PBE0-D3(BJ)/SMD//B3LYP-D4 gives the aqueous cleavage of the Si-Si bond of Si(OSiH3)3-SiH3 (a cluster model of silicon under its native oxide) by F⁻ (1 M etchant, 3 more waters treated explicitly, associative channel) (remark: this method missed its lab check; in ωB97M-V/SMD it lies below a neighboring minimum, so is no barrier from that side) a Gibbs energy of activation Δ‡G for TS1 measured from the isolated reactants (formation of the Si-F bond, 25 °C) of 49.0 kJ mol⁻¹. DLPNO-CCSD(T)/CBS//B3LYP-D4 plus ωB97M-V/SMD solvation gives the cleavage of the Ge–O bond of GeH3-OH by F⁻ in water (1 M etchant, 3 more waters treated explicitly, associative channel) (remark: this method missed its lab check; no saddle was found, so a constrained structure stands in for it) a Gibbs energy of activation Δ‡G for TS1 measured from the isolated reactants (formation of the Ge-F bond, 25 °C) of 50.9 kJ mol⁻¹ and a free energy of the second transition state (Ge–O bond breaking and hydrogen transfer) with respect to the isolated reactants at 25 °C of 90.2 kJ mol⁻¹. ωB97M-V/C-PCM//B3LYP-D4 gives the aqueous oxidation of the Si-C bond of Si(OH)3-CH2SiH3 (a cluster model of SiC or SiCO) by H2O2 with F⁻ (3 further explicit waters, etchant at 1 mol/L, its parts already together, multistep oxidation) (remark: this method missed its lab check; in ωB97M-V/SMD it lies below a neighboring minimum, so is no barrier from that side) a relative Gibbs energy of TS1 (Si-O bond forming and H transfer, 25 °C, separated reactants taken as zero) of 67.6 kJ mol⁻¹. PBE0-D3(BJ)/SMD//B3LYP-D4 gives the aqueous cleavage of the Sn-O bond of Sn(CH3)(OH)2-OSn(OH)2CH3 (a cluster model of a tin-oxo resist) by Cl⁻ (microsolvated by 3 extra waters, 1 mol/L etchant, metal binds the entering ligand first) (remark: this method missed its lab check; in ωB97M-V/SMD it lies below a neighboring minimum, so is no barrier from that side; includes the metal's uptake of water; the metal may hold too few waters; forms with a further bridge, which can be much lower, were left out) a Gibbs energy of activation Δ‡G for TS1 measured from the isolated reactants (formation of the Sn-Cl bond, 25 °C) of 12.5 kJ mol⁻¹. PBE0-D3(BJ)/SMD//B3LYP-D4 gives the Ge-Ge bond-breaking attack of OH⁻(aq) on the GeH2(GeH3)-GeH3 cluster model of germanium (3 extra explicit H2O, [etchant] = 1 M, direct route, no adduct) (remark: this method missed its lab check; the vibrations don't confirm a saddle) a Gibbs energy change ΔG at 25 °C on going from the separate reactants to the first transition state (in which Ge–O forms, Ge–Ge breaks and H is transferred) of 92.1 kJ mol⁻¹. r2SCAN-D4/SMD//B3LYP-D4 gives the aqueous cleavage of the Ge-Si bond of Ge(OSiH3)3-SiH3 (a cluster model of SiGe under its native oxide) by F⁻ (1 M etchant, 3 more waters treated explicitly, associative channel) (remark: this method missed its lab check; no saddle was found, so a constrained structure stands in for it; in ωB97M-V/SMD it lies below a neighboring minimum, so is no barrier from that side) a Gibbs energy of activation Δ‡G for TS1 measured from the isolated reactants (formation of the Ge-F bond, 25 °C) of 26.6 kJ mol⁻¹. ωB97M-V/C-PCM//B3LYP-D4 predicts that the wet-etch step in which aqueous F⁻ breaks the Ge-Si bond of the SiGe cluster model GeH2(OH)-SiH3 (1 M etchant, 3 more waters treated explicitly, associative channel) (remark: this method missed its lab check; no saddle was found, so a constrained structure stands in for it) has a Gibbs energy of activation Δ‡G for TS1 measured from the isolated reactants (formation of the Ge-F bond, 25 °C) of 58.9 kJ mol⁻¹ and a Gibbs free energy of TS2 (Ge–Si bond cleavage) relative to the separated reactants at 25 °C of 126.5 kJ mol⁻¹. DLPNO-CCSD(T)/CBS//B3LYP-D4 plus ωB97M-V/SMD solvation predicts that the breaking of the Si-O bond in a cluster model of SiO2, SiF3-OSiH3, on reaction with HF2⁻ in the aqueous phase (1 M etchant, 3 more waters treated explicitly, associative channel) (remark: this method missed its lab check; in ωB97M-V/SMD it lies below a neighboring minimum, so is no barrier from that side) has a relative Gibbs energy of TS1 (Si-F bond forming and H transfer, 25 °C, separated reactants taken as zero) of 24.0 kJ mol⁻¹ and a Gibbs free energy change at 25 °C from the isolated reactants to the third transition state (transfer of hydrogen) of -29.2 kJ mol⁻¹. LC-ωPBE-D3(BJ)/SMD//B3LYP-D4 predicts that the oxidation of the Si–Si bond in the silicon cluster model Si(SiH3)F2-SiH3 by ClO⁻ in aqueous solution (3 extra explicit H2O, [etchant] = 1 M, multistep oxidation pathway) (remark: this method missed its lab check; no saddle was found, so a constrained structure stands in for it) has a Gibbs energy of activation Δ‡G for TS1 measured from the isolated reactants (formation of the Si-O bond, 25 °C) of 42.0 kJ mol⁻¹. PBE0-D3(BJ)/SMD//B3LYP-D4 gives neutral Si–Ge bond hydrolysis in SiH2(OH)–GeH3 (SiGe cluster model) in water (+3 explicit H2O, pure H2O, associative) (remark: this method missed its lab check; in ωB97M-V/SMD it lies below a neighboring minimum, so is no barrier from that side) a Gibbs free energy of the first transition state (Si-O bond formation and 2 H transfers) relative to the separated reactants at 25 °C of 73.7 kJ mol⁻¹ and a Gibbs free energy of TS2 (Si–Ge bond cleavage) relative to the separated reactants at 25 °C of 80.4 kJ mol⁻¹. ωB97M-V/C-PCM//B3LYP-D4 gives the aqueous cleavage of the Si-O bond of Si(OSi(OH)3)2(OH)-OSi(OH)3 (a cluster model of SiO2) by OH⁻ (1 M etchant, 3 more waters treated explicitly, associative channel) (remark: this method missed its lab check; in ωB97M-V/SMD it lies below a neighboring minimum, so is no barrier from that side) a Gibbs energy of activation Δ‡G for TS1 measured from the isolated reactants (formation of the Si-O bond, 25 °C) of 9.2 kJ mol⁻¹ and a Gibbs free energy change from the isolated reactants to the second transition state (hydrogen transfer) at 25 °C of 3.9 kJ mol⁻¹. r2SCAN-D4/SMD//B3LYP-D4 gives the aqueous cleavage of the Si-O bond of SiH2(OH)-OSiH3 (a cluster model of hydrogen silsesquioxane) by acid hydrolysis with H3O⁺ (1 M etchant, 3 more waters treated explicitly, associative channel) (remark: this method missed its lab check; in ωB97M-V/SMD it lies below a neighboring minimum, so is no barrier from that side; probably too high, as the hydronium must stay beside the bond) a relative Gibbs energy of TS1 (Si-O bond forming and H transfer, 25 °C, separated reactants taken as zero) of 74.5 kJ mol⁻¹ and a free energy of the second transition state (Si–O bond breaking and hydrogen transfer) with respect to the isolated reactants at 25 °C of 70.8 kJ mol⁻¹. ωB97M-V/SMD//B3LYP-D4 predicts that the H3PO4-promoted aqueous hydrolysis of the Si-Si bond of SiH(SiH3)2-SiH3 (Si cluster model) (1 M etchant, 3 more waters treated explicitly, associative channel) (remark: this method missed its lab check; in ωB97M-V/SMD it lies below a neighboring minimum, so is no barrier from that side) has a Gibbs free energy of the first transition state (Si-O bond formation and 2 H transfers) relative to the separated reactants at 25 °C of 141.2 kJ mol⁻¹. ωB97M-V/SMD//B3LYP-D4 predicts that F⁻ attack on SiH(OSiH3)2–OSiH3 (molecular model of hydrogen silsesquioxane) in water with cleavage of the Si–O bond (1 M etchant, 3 more waters treated explicitly, associative channel) (remark: this method missed its lab check; in ωB97M-V/SMD it lies below a neighboring minimum, so is no barrier from that side) has a Gibbs energy of activation Δ‡G for TS1 measured from the isolated reactants (formation of the Si-F bond, 25 °C) of 35.9 kJ mol⁻¹. r2SCAN-D4/SMD//B3LYP-D4 gives the aqueous cleavage of the Si-O bond of SiF2-O in the ring SiF2O(SiH2O) (a cluster model of strained SiO2) by acid hydrolysis with H3O⁺ (1 M etchant, 3 more waters treated explicitly, associative channel) (remark: this method missed its lab check; no saddle was found, so a constrained structure stands in for it; probably too high, as the hydronium must stay beside the bond) a Gibbs energy of activation Δ‡G for TS1 measured from the isolated reactants (formation of the Si-O bond, 25 °C) of 34.0 kJ mol⁻¹. DLPNO-CCSD(T)/CBS//B3LYP-D4 plus ωB97M-V/SMD solvation gives the aqueous cleavage of the Si-F bond of SiH3-F by OH⁻ (3 further explicit waters, etchant at 1 mol/L, associative path) (remark: this method missed its lab check; no saddle was found, so a constrained structure stands in for it; in ωB97M-V/SMD it lies below a neighboring minimum, so is no barrier from that side) a relative Gibbs energy of TS1 (Si-O bond forming and H transfer, 25 °C, separated reactants taken as zero) of 31.1 kJ mol⁻¹. PBE0-D3(BJ)/SMD//B3LYP-D4 gives the oxidation of the Si–Si bond in the silicon cluster model SiH2(OH)–SiH2F by aqueous peracetic acid (3 extra explicit H2O, [etchant] = 1 M, multistep oxidation pathway) (remark: this method missed its lab check; in ωB97M-V/SMD it lies below a neighboring minimum, so is no barrier from that side) a relative Gibbs energy of TS1 (Si-O bond forming and H transfer, 25 °C, separated reactants taken as zero) of 19.2 kJ mol⁻¹. PBE0-D3(BJ)/SMD//B3LYP-D4 predicts that the aqueous cleavage of the Si-O bond of SiH3-OH by HF (3 further explicit waters, etchant at 1 mol/L, associative path) (remark: this method missed its lab check; in ωB97M-V/SMD it lies below a neighboring minimum, so is no barrier from that side) has a Gibbs free energy of the first transition state (Si-F bond formation and 2 H transfers) relative to the separated reactants at 25 °C of 50.1 kJ mol⁻¹ and a TS2 free energy vs. free reactants (2 H transfers, 25 °C) of 47.2 kJ mol⁻¹. ωB97M-V/SMD//B3LYP-D4 predicts that the aqueous oxidation of the Si-H bond of Si(GeH3)F2-H (a cluster model of SiGe) by HO2⁻ (3 further explicit waters, etchant at 1 mol/L, multistep oxidation) (remark: this method missed its lab check; no saddle was found, so a constrained structure stands in for it) has a Gibbs energy of activation Δ‡G for TS1 measured from the isolated reactants (formation of the Si-O bond, 25 °C) of 25.7 kJ mol⁻¹. ωB97M-V/SMD//B3LYP-D4 predicts that the joint attack of HF and H3O⁺ on Si(OH)3-OHf(OH)3 (a cluster representing hafnium silicate) that breaks the Si–O bond in water (reactants plus 3 explicit H2O, preformed etchant complex conc. 1 M, associative mechanism) (remark: this method missed its lab check; a structure keeps a stray imaginary mode; includes the metal's uptake of water; the metal may hold too few waters; forms with a further bridge, which can be much lower, were left out) has a relative Gibbs energy of TS1 (Si-F bond forming and H transfer, 25 °C, separated reactants taken as zero) of -55.6 kJ mol⁻¹. ωB97M-V/C-PCM//B3LYP-D4 gives Si–H oxidation in SiH(GeH3)F–H (SiGe model cluster) by HO2⁻(aq) (3 extra explicit H2O, [etchant] = 1 M, multistep oxidation pathway) (remark: this method missed its lab check; no saddle was found, so a constrained structure stands in for it; in ωB97M-V/SMD it lies below a neighboring minimum, so is no barrier from that side) a Gibbs energy of activation Δ‡G for TS1 measured from the isolated reactants (formation of the Si-O bond, 25 °C) of 29.1 kJ mol⁻¹. ωB97M-V/C-PCM//B3LYP-D4 gives the etch reaction of GeH2(GeH3)-GeH3 with NH4⁺/HF2⁻ (germanium cluster model, Ge-Ge bond breaking, aqueous) (3 more waters included explicitly, 1 mol dm⁻³ etchant with its components already associated, proceeds directly with no adduct) (remark: this method missed its lab check; no saddle was found, so a constrained structure stands in for it; in ωB97M-V/SMD it lies below a neighboring minimum, so is no barrier from that side) a Gibbs energy change ΔG at 25 °C on going from the separate reactants to the first transition state (in which Ge–F forms, Ge–Ge breaks and H is transferred) of 159.6 kJ mol⁻¹ and a G(TS2) − ΣG(isolated reactants) for the Ge–F bond-forming step at 25 °C of 161.4 kJ mol⁻¹. LC-ωPBE-D3(BJ)/SMD//B3LYP-D4 gives the breaking of the Hf-O bond in a cluster model of HfO2, Hf(OH)3-OHf(OH)3, on reaction with HF2⁻ in the aqueous phase (1 further explicit water, etchant at 1 mol/L, a path on which the metal first binds the new group) (remark: this method missed its lab check; in ωB97M-V/SMD it lies below a neighboring minimum, so is no barrier from that side; includes the metal's uptake of water; the metal may hold too few waters; with so few waters the separated reactants lie too high, so the etchant seems too reactive; forms with a further bridge, which can be much lower, were left out) a Gibbs energy of activation Δ‡G for TS1 measured from the isolated reactants (formation of the Hf-F bond, 25 °C) of -0.7 kJ mol⁻¹. r2SCAN-D4/SMD//B3LYP-D4 predicts that aqueous acid attack by H3O⁺ on cluster-modeled SiO2 (Si(OSiH3)3-OH) with hydrolytic Si-O bond rupture (1 M etchant, 3 more waters treated explicitly, associative channel) (remark: this method missed its lab check; in ωB97M-V/SMD it lies below a neighboring minimum, so is no barrier from that side; probably too high, as the hydronium must stay beside the bond) has a Gibbs energy of activation Δ‡G for TS1 measured from the isolated reactants (formation of the Si-O bond, 25 °C) of 74.6 kJ mol⁻¹.